Simulation summary

Task: estimate the PBEsol on HSE06 geometries result for Mn on Zr's site in monoclinic ZrO2 (P21/c) (charge -1, spin 2, about C1 symmetry, nucleus: Zr with 7 O at 2.06 to 2.31 Å, 3.3 Å from the atom with the most spin) (remark: hardly checked against measurements for such a metal; the isotropic part is numerically unsure by about 3 MHz; the isotropic part lacks core polarization).
Answer: isotropic ⁹¹Zr hyperfine coupling a -2.21 MHz

Task: estimate the hybrid DFT (HSE06) result for Mg on Hf's site next to W on Hf's site in HfZrO4 (Pc) (polar orthorhombic phase, Hf and Zr in alternate (001) planes, charge -1, spin 1/2, about C1 symmetry, nucleus: Zr with 7 O at 2.02 to 2.26 Å, 3.44 Å from the atom with the most spin) (remark: hardly checked against measurements for such a metal; the isotropic part is numerically unsure by about 3 MHz; the isotropic part lacks core polarization).
Answer: isotropic ⁹¹Zr hyperfine coupling a -14.4 MHz